DFT results

Task: estimate the r2SCAN+rVV10//rev-vdW-DF2 result for the reaction PtF6* → PtF5* + F* on Si-terminated PtSi(011) (axes b < a < c) precovered with 3.8 CH3 per nm² (A = 1.58 nm²) (remark: the same calculation in rev-vdW-DF2 missed its lab check on clean surfaces' barriers; any barrier to entering the layer is left out; no saddle, as the path falls straight to the products; further bonds break past the saddle; the top lies below the separated reactants or products).
Answer: barrier along the proposed path, relative to the gas-phase reactant -7.80 eV

Q: What does DFT (r2SCAN) give for a missing As atom complexed with a H interstitial in CuAu-type In0.5Ga0.5As (In and Ga on alternate (001) planes (real alloy largely random), charge state +2, C2v symmetry) (remark: the structure may be metastable in r2SCAN)?
A: The average H–In bond length (2 bonds of the defect H, 64-site supercell, single k-point) is 2.013 Å and the total spin moment m_spin is 0 Bohr magnetons.

Task: estimate the PBEsol on HSE06 geometries result for a C antisite on the Si site complexed with a C antisite on the Si site in 4H-SiC (4H polytype, charge +1, spin 1/2, on the quasi-cubic site of Si and the quasi-cubic site of Si, about C1 symmetry, nucleus: Si with 4 C at 1.86 to 1.91 Å, 1.91 Å from the atom with the most spin).
Answer: integrated spin magnetization in the atom's Voronoi volume 0.017 electrons

Q: What does r2SCAN ΔSCF on r2SCAN+rVV10 geometries give for an O atom (in C5H7O2; bonded to C, and to Y of the surface) of reacted acetylacetone (enol) (split into C5H7O2 (on Y) and H (on O)) on bare (111) surface of cubic bixbyite Y2O3 (adsorption density 0.52 nm⁻²) (remark: its lab check passed, but had no case like this; other products may be lower)?
A: The EB(O 1s) (adsorbate-free surface E_vac = 0, calibrated to one experimental line) is 536.61 eV, the O 1s binding energy shift relative to the substrate peak is 2.80 eV, the O 1s BE shift from the substrate line (initial-state part only) is 2.05 eV and the relaxation contribution to the O 1s chemical shift with respect to the substrate peak is 0.75 eV.

Q: What does hybrid DFT (HSE06) give for Ga substituting for Si complexed with a H interstitial in zincblende Si0.5Ge0.5 (ordered alloy, total magnetic moment 1 μB for q = -1 and 0 μB for q = -2, metastable configuration for q = -1) (remark: one charge is never the lowest (negative U); the pair isn't bound at some charges; depends on the cell's size; such energies were too low in their lab check)?
A: The vertical transition energy for radiative electron capture, initial charge state -1 is 0.51 eV, the vertical photoionization energy for electron emission from charge state -2 is 0.73 eV, the vertical emission energy for recombination of a valence band hole with the defect in charge state -2 is 0.36 eV and the vertical absorption energy for exciting a valence band electron to the defect at charge -1 is 0.58 eV.

Q: What does TASK give for a vacant As site close to the coherent, pseudomorphic In0.5Ga0.5As/InP(001) interface (9.6 Å from interface 2 on the In0.5Ga0.5As side, at a site with 2 Ga and 2 In nearest neighbours) (remark: one site in one model; shallow levels aren't counted)?
A: The energetically favoured charge state with EF at the top of the In0.5Ga0.5As valence band is 1 e and the most stable defect charge when the Fermi energy is at the bottom of the In0.5Ga0.5As conduction band is -1 e.

Q: What does PBEsol on HSE06 geometries give for Ga substituting for Si complexed with Ge substituting for Si in α-quartz SiO2 (P3_221) (charge +1, spin 1, about C1 symmetry, nucleus: O with 1 Ge at 1.83 Å and 1 Ga at 1.95 Å, with the most spin) (remark: not a gapped ground state in this method)?
A: The isotropic ¹⁷O hyperfine constant A_iso is -8.14 MHz, the axial component of the ¹⁷O hyperfine tensor, (A∥ − A_iso)/2 is -39.3 MHz, the quadrupolar coupling constant χ of oxygen-17 is -5.32 MHz and the integrated spin magnetization in the atom's Voronoi volume is 0.578 electrons.

Q: What does LAK on r2SCAN geometries give for a Ga atom (bonded to 4 O; 2.87 Å from the defect) at interstitial H (charge -1; as a hydroxyl; nearest metals Zn at 2.4 Å, Zn at 2.5 Å, In at 2.6 Å, Ga at 2.9 Å and Ga at 3.3 Å) in amorphous 2:3:1 indium-gallium-zinc oxide (remark: such values missed their lab check; a learned potential made the glass; metals trap two of the electrons, and in HSE06 such forms are almost never as stable as charge +1; includes a lasting rearrangement of the glass)?
A: The ⁷¹Ga C_Q is 19.4 MHz.

Task: estimate the PBEsol on r2SCAN+rVV10 geometries result for a free-standing (001) slab of antipolar orthorhombic (Pbca) Hf0.5Zr0.5O2 with 6 cation layers (indexed on a 10.0 × 5.2 × 5.1 Å cell, Hf and Zr in alternate planes, bare, doped with 1 Ti for Hf per 53 Å² cell, dopants in the outermost cation layer) (remark: not checked against measurements).
Answer: solution energy relative to rutile TiO2 and monoclinic HfO2 -0.593 eV per Ti and vacuum-level offset of the doped film minus that of the undoped film (dopant-side face relative to the opposite face) 0.08 eV

Q: What does hybrid DFT (HSE06) give for Ti substituting for Hf complexed with a missing O atom in HfO2 (Pca2_1) (charge +1, spin 1/2, on the O site with 4 Hf at a mean 2.18 Å, about C1 symmetry, nucleus: Ti with 6 O at 1.91 to 2.30 Å, part of the defect and with the most spin) (remark: transition-metal guests' couplings missed their lab check; the electron may be partly the host's own; the orbital term is left out, and may be large)?
A: The dipolar hyperfine constant T for ⁴⁷Ti (A∥ = a_iso + 2T) is 14.4 MHz.

Task: estimate the r2SCAN ΔSCF on HSE06 geometries result for an O atom (bonded to 3 Si at 1.75 to 1.80 Å; 4.4 Å from the defect's centre; 2.8 Å into the amorphous SiO2 from the interface) at an O vacancy (charge +2; 5.4 Å into the amorphous SiO2 from the interface) in a stack of heterostructure of SiO2 on 4H-SiC with (1-100) substrate orientation (remark: atoms' shifts narrowly missed their lab check; one small model of the interface).
Answer: ΔBE (O 1s, same atom, with defect minus without) 3.20 eV

Q: What does harmonic transition-state theory on rev-vdW-DF2 give for the reaction RuCl2(CO)3* + AlH3* → RuCl(CO)3* + AlH3Cl* on Ru(0001) (remark: this method missed its lab check on barriers; a ligand is bound by another atom than usual; the saddle has no imaginary mode on a rigid slab; the saddle is mainly another motion than the bond's breaking)?
A: The log10 kb (s⁻¹ per site, unit coverages) at 300 °C is -0.1.